Simulation summary

PtS in P42/mmc, #131 was studied in r2SCAN, where its lowest zone-center optical phonon frequency (negative if imaginary) equals 108.1 cm^-1.
Within HSE06, GaAl4N2P3 in I-4m2 (-0.8% biaxial strain in the (001) plane) is found to have a theoretical energy band gap of 0.48 eV.
Within PET-OMat-S (machine-learned potential), Ti2NbSn in Fm-3m is found to have a K0 of 131 GPa.
Within LDA, TiVP in P-62m, #189 (remark: doubtful: it includes the strain energy of another functional's geometry) is found to have a formation energy from the elements of -1.11 eV per atom.
NiSbSe in Pmn21, #31 was studied in PBEsol, where its lowest zone-center optical phonon frequency (negative if imaginary) equals 88.48 cm^-1, its electron-phonon coupling strength λ equals 0.372 and its 300 K electron mean free path equals 6.819 nm.
CdZn2S2Se in C222, #21 (biaxial ε∥ = +1%, (001) plane) was studied in HISS, where its theoretical energy band gap equals 2.37 eV.
Y6Zn4InGa in C2/m, #12 was studied in PBEsol, where its DOS near EF (about ±0.4 eV) equals 0.779 states/eV per atom, its arithmetic mean of the Voigt and Reuss shear moduli equals 37.05 GPa, its Young's modulus (Voigt–Reuss–Hill average) equals 93.97 GPa, its Poisson's ratio from the Hill-averaged bulk and shear moduli equals 0.268, its longitudinal sound speed in the polycrystalline material equals 4.407 km s⁻¹ and its transverse elastic wave velocity in the polycrystal equals 2.481 km s⁻¹.
Within mBEEF, Sr2Pb4Te5S in C2/m, #12 is found to have a hole conductivity effective mass (directional harmonic mean) of 0.194 mₑ.
Al2PAs in R3m, #160 was studied in PBEsol, where its lowest zone-center optical phonon frequency (negative if imaginary) equals 85.50 cm^-1, its average high-frequency dielectric constant equals 8.930, its long-wavelength index of refraction (isotropic average) equals 2.988 and its birefringence (ne − no) equals 0.001.
Within rVV10, Al2ZrN2 in R-3m is found to have a volume of 12.0 Å3/atom.
Cd3S2Se in P63mc, #186 was studied in Stillinger-Weber (force field), where its volume equals 25.8 Å3/atom.
NbMoGe2 in P3m1, #156 was studied in mBEEF, where its DOS near EF (about ±0.2 eV) equals 0.510 states/eV per atom.
Within OFR2, TaNb3SbN3 in Cm is found to have a DOS near EF (about ±0.2 eV) of 0.273 states/eV per atom.
Within LDA (VWN), ZnLaYAl in F-43m is found to have a DOS near EF (about ±0.2 eV) of 0.902 states/eV per atom and a mean carrier speed at the Fermi energy of 2.732 10⁵ m/s.
Within MACE-MPA-0 (machine-learned potential), BaPt3Ag2 in P6/mmm is found to have an arithmetic mean of the Voigt and Reuss shear moduli of 42.65 GPa, a Young's modulus (Voigt–Reuss–Hill average) of 112.3 GPa, an elastic stiffness constant C11 of 157.4 GPa, an elastic stiffness constant C12 of 68.24 GPa, an elastic stiffness constant C13 of 71.16 GPa and an elastic stiffness constant C33 of 186.2 GPa.
Y2NiGa in P4/mmm, #123 was studied in PBEsol+DMFT, where its theoretical energy band gap equals 0.00 eV.
Li2CuP in F-43m, #216 was studied in HSE06 (remark: doubtful: it includes the strain energy of another functional's geometry), where its formation energy from the elements equals -0.58 eV per atom.
LaPdSn in P-62m (+1.5% uniaxial strain along [11-20]) was studied in PBEsol, where its DOS near EF (about ±0.2 eV) equals 0.286 states/eV per atom, its E_strained − E_unstrained equals 1.544 meV per atom and its tension-positive uniaxial stress equals 1.455 GPa.
Ni2B in I4/mcm (-1.2% uniaxial strain along [001]) was studied in OFR2, where its DOS near EF (about ±0.2 eV) equals 0.619 states/eV per atom, its E_strained − E_unstrained equals 1.202 meV per atom and its tension-positive uniaxial stress equals -3.550 GPa.
MgPtPdSi in F-43m was studied in r2SCAN+SOC, where its DOS near EF (about ±0.2 eV) equals 0.373 states/eV per atom and its mean carrier speed at the Fermi energy equals 8.387 10⁵ m/s.
Be3HgTe4 in P-43m, #215 was studied in r2SCAN (remark: without LO-TO splitting), where its highest phonon wavenumber at q = 0 (without LO–TO splitting) equals 466 cm^-1.
LiTlCl2 in Cmcm, #63 (biaxial ε∥ = +1.5%, (010) plane) was studied in SOGGA, where its average high-frequency dielectric constant equals 3.654 and its long-wavelength index of refraction (isotropic average) equals 1.912.
Within PBEsol, R-Nb2O5 in C2/m, #12 (uniaxial strain ∥ [001]: -3%, transverse dimensions constant) is found to have an E_strained − E_unstrained of 11.90 meV per atom and a tension-positive uniaxial stress of -9.896 GPa.
Within HSE06, TiSnO4 in I41md, #109 is found to have a volume of 11.2 Å3/atom.